First-principles data

a 2-atom Pt cluster on bare NiAl(110), unreacted with the surface
functional: r2SCAN+rVV10
remark: this method missed its lab check
energy of the heaped or upright form relative to the flat-lying form: 3.19 eV